crystal; symmetry; system; method; remark; result
single Ba atom inserted into an amorphous SiN:H network with 20 at.% H; -; charge +1, Fermi level at mid-gap, mean over cells' lowest sites; r2SCAN; "not checked against measurements; the glass is a bond-switching model; charge or spin leaves the guest in some cells"; "formation energy in the Ba-rich limit (bulk Ba reference) -1.29 eV; solution energy relative to an isolated Ba atom -3.30 eV"
trigonal Ta2C (ditantalum carbide); P-3m1; Co atom occupying a Ta lattice site (Co_{Ta}), rich limits set by the pure elements or spontaneous vacancies, ignoring other compounds; optB86b-vdW on r²SCAN geometries; not checked against measurements; "heat of solution of bulk cobalt at the Ta-rich limit 2.51 eV; heat of solution of bulk cobalt at the C-rich limit 1.51 eV"
one additional Ca atom in normal-density a-SiO2 (bond-switching model); -; charge +1, Fermi level at mid-gap, mean over cells' lowest sites; DD-PBE0 on r²SCAN geometries; "not checked against measurements; the glass is a bond-switching model"; solution energy relative to an isolated Ca atom -2.91 eV
Si40O40N18C10H14 model of amorphous SiOCN with 11 at.% hydrogen; -; one Xe atom, at one cell's lowest site, centred 3.18 Å from the nearest atom of the undisturbed glass, closest contact Xe to H 3.20 Å; rev-vdW-DF2 on r²SCAN+rVV10 geometries; "not checked against measurements; the glass is a bond-switching model"; binding energy of the dissolved species in the host (free gas as zero, negative if bound) -0.46 eV